GGA-PBE gives CoAuSe₄ (#14) a lattice constant a of 6.516 Å, a lattice constant b of 6.001 Å, a lattice constant c of 6.040 Å, a density of 8.053 g/cm³, a mean distance to the nearest neighbour of 2.451 Å and a β of the conventional cell of 93.17 °.
r²SCAN predicts that an arsenic atom occupying a tellurium lattice site in wurtzite CdTe (1 in 18) has a lattice constant a of 4.608 Å, a lattice constant c of 7.572 Å, a mean distance from the doped site to its 4 nearest neighbours of 2.598 Å and a change in volume per atom of -1.355 %.
r2SCAN+D3(BJ) gives As substituting for Bi (3-fold site) in β-BiI (C2/m) (1 in 12) a lattice constant a of 14.88 Å, a lattice constant b of 4.327 Å, a lattice constant c of 10.63 Å, a mean distance from the doped site to its 3 nearest neighbours of 2.781 Å and a change in volume per atom of -1.336 %.
GGA-PBEsol predicts that tetragonal SrHfO₃ has a lattice constant a of 5.708 Å, a lattice constant c of 8.250 Å, a density of 7.763 g/cm³, a mean distance to the nearest neighbour of 2.170 Å and a shortest distance between two atoms of 2.063 Å. In the lab, SrHfO3 (perovskite) shows a density of 7.74 g/cm³ (from unit-cell volume).